DFT results

binary-encounter-Bethe (BEB) theory on Hartree-Fock orbitals with an ωB97M-V threshold predicts that gaseous ZnMe(NHtBu) (name: (tert-butylamido)(methyl)zinc) (remark: not checked against measurements) has a maximum total electron-impact ionization cross section of 18.8 Å² and an electron energy at which the ionization cross section peaks of 78 eV.
harmonic transition-state theory on rev-vdW-DF2 predicts that the surface reaction CH3C(C)CHC* + O* ⟶ CH2C(C)CHC* + OH* on the Ru(0001) slab (remark: this method missed its lab check on barriers) has a log10(kf/s⁻¹) at 200 °C, per site at unit coverages of -2.0, a log10(kf/s⁻¹) at 300 °C, per site at unit coverages of 0.5, a log10(kf/s⁻¹) at 400 °C, per site at unit coverages of 2.3 and a log10 of the backward rate constant in site⁻¹ s⁻¹ at 300 °C and unit coverages of 6.0.
r²SCAN+rVV10 predicts that wurtzite Al0.75Sc0.25N containing 16.7 at.% gallium relative to total cations (single-domain (0001) epitaxial film, -2% biaxial strain, alloy modeled by one Al28Sc12Ga8N48 SQS) (remark: this method missed its lab check) has a d33,eff of a clamped film along the film normal of 4.69 pm/V.
r²SCAN-D4//ωB97X-D3(BJ) predicts that the gas-phase silylation reaction BCl3 + Si2H6 → BCl2SiH3 + SiH3Cl (remark: not checked against measurements) has an activation enthalpy ΔH‡ at 298 K for the singlet pathway from isolated reactants of 151.2 kJ/mol.
PW6B95-D3(BJ)//ωB97X-D3(BJ) predicts that the gas-phase silylation reaction Ni(CH2CHCH2)2 + SiH4 → Ni(CH2CHCH2)(SiH3) + CH3CHCH2 (remark: not checked against measurements; the saddle lies below the separated products) has an activation enthalpy ΔH‡ at 298 K for the singlet pathway from isolated reactants of 68.7 kJ/mol.
ωB97M-V/SMD//B3LYP-D4 predicts that the aqueous-phase oxidation of GeH2(SiH3)-SiH3 (a cluster representing SiGe) at the Ge-Si bond by the ClO⁻ ion (one-step oxidation pathway at c_etchant = 1 M, model with 3 additional explicit H₂O) (remark: this method missed its lab check; ωB97M-V's barriers for Ge and SiGe are far above those from measured etch rates) has a contribution of the gas-phase electronic energy to Δ‡G at T = 25 °C of -60.9 kJ/mol, a continuum solvation component of the Gibbs free energy barrier at 25 °C of 51.1 kJ/mol, a zero-point vibrational energy (ZPVE) contribution to the Gibbs energy of activation at 25 °C of 10.3 kJ/mol, a thermal enthalpy contribution to ΔG‡ at 25 °C of -2.2 kJ/mol and an entropic contribution (−TΔS‡) to the Gibbs free energy of activation at 25 °C of 59.0 kJ/mol.
B3LYP-D4/C-PCM predicts that the intermediate in the aqueous cleavage of the In-O bond of In(OH)2(H2O)-OSn(OH)3 (a cluster model of an oxide of In, Ga, Zn or Sn, such as IGZO or ITO) by F⁻ (3 further explicit waters, etchant at 1 mol/L, a path on which the metal first binds the new group; at this point: with the bond whole and a new group other than water on the metal) has an interatomic distance r(In-O) for the bond to the departing group of 2.155 angstrom, an In–F bond distance (new bond) of 2.116 angstrom and a ∠(new ligand–central atom–leaving group) of 89 degrees.
HISS predicts that P on Si's site in β-Si3N4 (space group P63/m) (net spin 1 μB at charge 0 and 0 μB at charge -1, in a metastable form at charge 0) (remark: one charge is never the lowest (negative U); it has rearranged away from the named sites; this method missed its lab check) has a (-/0) charge transition level above the VBM of 3.78 eV and a (-/0) charge transition level below the CBM of 2.84 eV.
ωB97M-V//r²SCAN+rVV10 gives NH3 on the bare Cu2O(111) surface (molecularly adsorbed at 0.81 per nm²) an Ead (negative values indicate attraction to the surface) of -1.79 eV.
ωB97M-V//ωB97X-D3(BJ) predicts that gaseous Mo(tBu)Cl5 (name: (tert-butyl)pentachloromolybdenum) (remark: spin-contaminated; lacks the spin-orbit correction) has a Mo 4d contribution to the orbital occupied by the extra electron in the rearranged anion of 77 %, a Cl 3p contribution to the orbital occupied by the extra electron in the rearranged anion of 18 %, a weight of the added electron's orbital outside the occupied free-atom shells after rearrangement of the anion of 4 % and a √⟨r²⟩ for the orbital holding the added electron in the rearranged anion of 1.6 angstrom.
r²SCAN+rVV10 predicts that a single Mo adatom on Cu(100) with Al in a quarter of its top layer (remark: this method missed its lab check on metal adatoms; the added element's arrangement is assumed) has an adsorption energy relative to the free atom (negative = bound) of -2.707 eV.
hybrid DFT (HSE06) gives substitutional palladium (Pd_{Si}) in diamond cubic silicon (space group Fd-3m) (charge +1, spin 1/2, about C3v symmetry, nucleus: Si with 4 Si at 2.34 to 2.37 Å, 6.1 Å from the atom with the most spin, mean of 3 alike) (remark: the isotropic part lacks core polarization) a smallest-magnitude principal value of the ²⁹Si hyperfine tensor of -12.8 MHz, a ²⁹Si A-tensor principal component of second-largest magnitude of -13.4 MHz and a largest-magnitude principal component of A(²⁹Si) of -26.1 MHz.
hybrid DFT (HSE06) gives Bi on Al's site in alpha-Al2O3 (space group R-3c) (neutral) a d(Bi–O) for the 3 closest O atoms of 2.13 angstrom, a Bi–O stretching force constant for the 3 nearest O neighbors of 12.8 eV/Å², a bismuth–oxygen separation for the 4th to 6th closest neighbouring oxygen atoms of 2.33 angstrom and a k_stretch(Bi–O) for the 4th–6th nearest O of 3.4 eV/Å².
rev-vdW-DF2 predicts that the elementary step CH2CH(C)O* + * → CHCH(C)O* + H* on Rh(211) (remark: this method missed its lab check) has a transition-state energy relative to the adsorbed reactant of 0.94 eV.
r²SCAN+rVV10 gives S-substitutional Re in freestanding ML 2H-MoS2 an equilibrium charge state at midgap of 0.00 e.
optB88-vdW on rev-vdW-DF2 geometries gives an ordered monolayer of the phosphonic acid C8H19O3P (R-PO(OH)2 → RPO3H* + ½ H2, R = octyl) on bare Co(0001) (4.76 molecules per nm², 1 per cell) (remark: not checked against measurements; uncertain by about 0.2 μB) an adsorption-induced change in the spin magnetic moment of the ferromagnetic slab of 0.0 μB per molecule.